DFT results

LDA (VWN) run on Cu3Sn (#194) (remark: doubtful: it includes the strain energy of another functional's geometry) finished: energy relative to the Pmmn phase = -5.78 meV per atom